When O2 adsorbed on Ru(0001) precovered with 1.9 (Cp) per nm² (1.59 nm² cell) is calculated with RPBE//rev-vdW-DF2 (remark: the same calculation in rev-vdW-DF2 missed its lab check on clean surfaces; an adsorbed state may be short-lived), the ΔE_ads (negative for stable adsorption) is -1.56 eV.
When SiCl₄ adsorbed on hydroxylated rutile SnO₂(110), with 4.7 terminal OH and 4.7 bridging OH per nm² (associative (non-dissociative) adsorption at 0.78 nm⁻²) is calculated with r2SCAN+rVV10 (remark: not checked against measurements; depends on the slab's thickness), the binding energy to the surface (negative if bound) is -0.46 eV.